Calculated properties

When a 2D slab of Hf2ZrS2Se4 is calculated with HSE06@PBE, the electron affinity (EA) is 4.6 eV.

When In2Ga3AlP6 in Cm is calculated with SCAN, the effective mass of electrons is 0.18 m_e.

We ran LDA on Pb2ScNbO6 in Pmm2 (remark: doubtful: it includes the strain energy of another functional's geometry) and found that its formation enthalpy is -2.6 eV atom⁻¹.

We ran LDA on InVP2Cl2 in Pm (-1% biaxial strain in the (100) plane) and found that its magnetization M is 0.3 μB/atom.